With r2SCAN+rVV10, we obtain for TiCo4Al3 (I4/mmm) a cell volume per atom of 11.7 Å³/atom.